{"formula": "bare Mo(110)", "case": "gain peak (mostly the antisymmetric deformation of CH3 bonded to three Mo) in the infrared difference spectrum (after less before, reacting groups only, field normal to the surface, 20 cm-1 line width) of the step NMe2* → NMe* + CH3* (earlier: NMe2 is adsorbed alone), 1.1 nm² cell", "xc": "r2SCAN+rVV10", "remark": "such values missed their lab check in r2SCAN+rVV10; the product may have lower forms", "harm. freq. [1/cm]": 1295}
{"formula": "(101)-oriented alpha-cristobalite SiO₂ with 4.9 Q3 Si-OH surface sites per nm²", "case": "band of the bend of CH bonded to two C and Hf (the 5th highest in wavenumber of 5 such; 3 modes per cell) at the reacting site before the step O-Hf(C5H5)(OH)2* + H2O → O-Hf(OH)3* + CpH (earlier: HfCp(NMe2)3 binds at O-H and loses NMe2 as HNMe2, then H2O replaces the grafted group's NMe2 with OH, releasing HNMe2 (twice)), in-plane cell area of 1.6 nm²", "xc": "r2SCAN+rVV10", "remark": "such values missed their lab check in r2SCAN+rVV10", "intensity-weighted ⟨ν̃_harm⟩ [1/cm]": 819, "harmonic wavenumber after deuteration (H → D) [1/cm]": 635}
{"formula": "bare Ge(100), with buckled dimers (p(2×2))", "case": "band of the symmetric C-H stretch of CH2 bonded to C and N (the higher in wavenumber of 2 such; 2 modes per cell) at the reacting site after the step Hf(NEtMe)4 → Hf(NEtMe)3* + NEtMe*, 1.3 nm² cell", "xc": "PBEsol", "remark": "another conformer than in r2SCAN+rVV10; the product may have lower forms", "intensity-weighted ⟨ν̃_harm⟩ [1/cm]": 2897}
{"formula": "A-La₂O₃", "case": "F_{O}–Si_{La} complex, charge +2, at a 6-fold site of O, Cs symmetry, local vibrational mode: the 3rd highest of 4, mostly of atoms other than the defect's Si and F", "xc": "RPBE at r2SCAN's lattice", "remark": "its lab check passed, but had no case like this", "ω_harm (70-site cell, 1 k-point) [1/cm]": 771}
{"formula": "2H-WSe₂", "case": "Cl_{Se} center, 2H polytype, at the measured lattice, charge +1, C3v symmetry, local vibrational mode: the only one", "xc": "r²SCAN", "remark": "may lie within the host's longitudinal optical band", "harm. freq. [1/cm]": 317}
{"formula": "4H-SiC", "case": "Al_{Si}–Oᵢ complex, 4H polytype, charge +1, Cs symmetry, local vibrational mode: the 3rd highest of 4, mainly a stretch of Si-O, in a phonon gap", "xc": "PBEsol at r2SCAN's lattice", "remark": "its lab check passed, but had no case like this", "harm. freq. [1/cm]": 674}
{"formula": "zinc-blende InP", "sg": "F-43m", "case": "P on In's site, charge 0, C3v symmetry, local vibrational mode: the 3rd highest of 6, mostly of atoms other than the defect's P, in a phonon gap", "xc": "PBEsol at r2SCAN's lattice", "remark": "its lab check passed, but had no case like this", "ω_harm (64-site cell, 1 k-point) [1/cm]": 269}
{"formula": "Mg1 O1", "sg": "Fm-3m, #225", "case": "Na_{Mg}–Hᵢ complex, charge 0, Cs symmetry, local vibrational mode: the 3rd highest of 3, a bend or wag of H across its bond to O", "xc": "r²SCAN", "harm. freq. [1/cm]": 906}
{"formula": "H-terminated Si(001)-(2×1)", "case": "band of the Ge-B stretch of BH2 bonded to Ge and Si (mixed with the twist of BH2 bonded to Ge and Si; one mode per cell) at the reacting site after the step BH3(g) + H* → BH2* + H2(g) (at a surface Ge atom next to Si), in-plane cell area of 2.4 nm²", "xc": "r2SCAN+rVV10", "remark": "the product may have lower forms", "harm. freq. [1/cm]": 632}
{"formula": "amorphous InGaZnO₄ with a surface OH density of 6.9 nm⁻²", "case": "band of the bend of OH bonded to Ga (mixed with the Mo-O stretch of OH bonded to Mo; one mode per cell) at the reacting site after the step O-MoO2Cl* + H2O → O-MoO2(OH)* + HCl (earlier: MoO2Cl2 binds at O-H and loses Cl as HCl), in-plane cell area of 1.2 nm²", "xc": "r2SCAN+rVV10", "remark": "such values missed their lab check in r2SCAN+rVV10; one small patch, and a learned potential made the glass; the product may have lower forms", "harm. freq. [1/cm]": 852}
{"formula": "bare (110) surface of InAs", "case": "band of the Mo-Cl stretch of Cl bonded to Mo (one mode per cell) at the reacting site after the step MoO2Cl2 → MoO2Cl* + Cl*, in-plane cell area of 1.6 nm²", "xc": "rev-vdW-DF2", "remark": "the product may have lower forms", "harm. freq. [1/cm]": 430}
{"formula": "(10-10) surface of AlN with one NH₂ group bonded to each outermost aluminum and one hydrogen atom to each outermost nitrogen", "case": "band of the Al-N stretch of NH2 bonded to Al and Mo (mixed with the wag of NH2 bonded to Al; 2 modes per cell) at the reacting site after the step N-H* + MoO2Cl2 → N-MoO2Cl* + HCl, in-plane cell area of 0.9 nm²", "xc": "PBEsol", "remark": "the product may have lower forms; less sure, as it couples to atoms that were held", "intensity-weighted ⟨ν̃_harm⟩ [1/cm]": 626}
{"formula": "Si2N2O", "sg": "Cmc21", "case": "Al on Si's site next to a vacancy of O, charge -1, C1 symmetry, local vibrational mode: the 2nd highest of 2, mostly of atoms other than the defect's Al, in a phonon gap", "xc": "r²SCAN", "remark": "its lab check passed, but had no case like this", "harm. freq. [1/cm]": 854}
{"formula": "zinc-blende GaP", "sg": "F-43m, #216", "case": "N_{P}–Vac_{P} complex, charge +3, Cs symmetry, local vibrational mode: the 3rd highest of 3", "xc": "RPBE at r2SCAN's lattice", "ω_harm (64-site cell, 1 k-point) [1/cm]": 422}
{"formula": "sapphire (Al₂O₃)", "case": "C_{Al}–La_{Al} complex, charge +1, C1 symmetry, local vibrational mode: the 3rd highest of 3, mostly of atoms other than the defect's C", "xc": "PBEsol at r2SCAN's lattice", "remark": "its lab check passed, but had no case like this", "harm. freq. [1/cm]": 1043}
{"formula": "wurtzite GaN", "sg": "P63mc", "case": "Zn on Ga's site next to interstitial Be, charge +1, Cs symmetry, local vibrational mode: the 4th highest of 7, mostly of atoms other than the defect's Be, in a phonon gap", "xc": "r²SCAN", "remark": "its lab check passed, but had no case like this", "harm. freq. [1/cm]": 495}